| Compound | Case | Method | Remark | Minimum Mo-Si distance [angstrom] | Bader charge qB of the Mo impurity [e] | Normal expansion relative to the clean grain boundary [angstrom] |
|---|---|---|---|---|---|---|
| Mo in place of Ti at the (113) twin boundary in C54-phase TiSi2 | areal solute density 2.79 atoms/nm², lattice parameters ordered a < b < c | r²SCAN | the solute's site lies off the boundary plane | 2.47 | 0.10 | 0.00 |